DFT results

With PBE+U, we obtain for Na2MgVF7 (Imma) a net magnetic moment μ of 0.18 μB per atom.